Calculated properties

With r2SCAN+D3(BJ)-ATM, we obtain for a neutral Bi-on-Au antisite in CaAuBi2 (space group P4/nmm) (32-atom cell) a density of states N(E) averaged over approximately EF ± 0.4 eV of 0.489 states/eV per atom.

Calculations on a selenium-on-oxygen substitution (Se_O) (4-fold site) in perovskite YGaO3 (space group No. 62) (1 in 24) with r2SCAN yield an energy of substitution of 6.15 eV.

Calculations on PbGe2F6 (space group C2/m) with r2SCAN yield a calculated min. direct gap of 3.907 eV.

With rev-vdW-DF2, we obtain for Sb substituting for Te (site 4 of 5) in HfSeTe (space group Cm) (1 in 10) a density of states N(E) averaged over approximately EF ± 0.4 eV of 0.238 states/eV per atom.

With PBEsol, we obtain for BiGaO3(11-20) surface (space group No. 148) (10.3 Å film) a surface energy of 0.62 J m-2.

Calculations on Mo6CoRh (space group Pm-3) with AM05+SOC yield a calculated bandgap energy of 0.00 eV.

Calculations on InAl4N2P3 (space group No. 8) with r2SCAN yield a V/N of 17.2 Å^3/atom.

Calculations on a tantalum-on-vanadium substitution (Ta_V) (13-fold site) in V3Pd2 (space group No. 139) (1 in 15) with PBEsol+DMFT yield a max. long-lived d moment (PM state) of 0.284 μ_B and an instantaneous d-shell moment (maximum over sites) of 1.940 μ_B.

With PBEsol+DMFT, we obtain for a neutral potassium vacancy (V_K) in K2BaCuN6O12 (space group No. 69) (44-atom cell) a max. long-lived d moment (PM state) of 0.164 μ_B and an instantaneous d-shell moment (maximum over sites) of 0.520 μ_B.

With HISS, we obtain for the (100) surface of Fe2Ir5Ni2 (space group C2/m) (10.5 Å film) (remark: not the ground state) a workfunction of 4.65 eV.

With r2SCAN, we obtain for Fe3Ir (space group Fm-3m) a unit-cell parameter a of 5.881 Å.

With HSEsol, we obtain for MgPb2Sn2Se5(1 0 0) surface (space group No. 44) (8.3 Å film) an ionization energy of 4.81 eV.

With r2SCAN+rVV10, we obtain for a sulfur-on-bromine substitution (S_Br) (site 1 of 3) in ZrIBr2 (space group No. 38) (1 in 16) an energy of substitution of 0.02 eV.

Calculations on GaInAs2(1 1 0) surface (space group No. 26) (10.7 Å film) with HSE06 yield an ionization energy of 5.29 eV.

Calculations on ZrGeO4 (space group No. 14) with r2SCAN yield a mh* (harmonic average over directions) of 1.929 mₑ.

With PBEsol, we obtain for the (100) surface of ZrNi2Si2 (space group I4/mmm) (11.2 Å film) a surface energy of 2.52 J m-2.

With PBEsol, we obtain for a neutral copper vacancy (V_Cu) in Ir2CuAl4 (space group No. 166) (49-atom cell, from the pure elements) an E_form of 0.74 eV.

Calculations on PtPd2Ge4 (space group R-3m) with PBEsol yield a density of states N(E) averaged over approximately EF ± 0.2 eV of 0.346 states/eV per atom, an arithmetic mean of the Voigt and Reuss shear moduli of 28.61 GPa, a VRH-averaged elastic modulus E of 80.03 GPa, a C11 of 160.6 GPa, a C12 of 127.1 GPa and a C13 of 93.07 GPa.

Calculations on Zr2TiO4 (space group No. 69) with r2SCAN+rVV10 yield a density of states N(E) averaged over approximately EF ± 0.4 eV of 0.328 states/eV per atom.

With mTASK, we obtain for SrMgAlSn2 (space group I-4m2) a density of states N(E) averaged over approximately EF ± 0.4 eV of 0.271 states/eV per atom.

Calculations on TiBr2I (space group No. 63) with HSE06+D3(BJ) (remark: doubtful: the cell's symmetry or starting geometry may have kept it from a lower structure) yield a magnetic moment of 0.06 Bohr magnetons per atom.

With HISS, we obtain for Sn substituting for Ge in Y4Ir7Ge6 (space group Im-3m) (8.33% Sn) a density of states N(E) averaged over approximately EF ± 0.4 eV of 0.270 states/eV per atom.

Calculations on a bromine-on-selenium substitution (Br_Se) in Pt3Bi2Se2 (space group No. 199) (1 in 8) with PET-OMat-S (machine-learned potential) yield an energy of substitution of 0.67 eV.

With r2SCAN, we obtain for W substituting for Ag (site 1 of 2) in 4H-Ag (space group P63/mmc) (1 in 36) (remark: doubtful) a density of states N(E) averaged over approximately EF ± 0.4 eV of 0.333 states/eV per atom.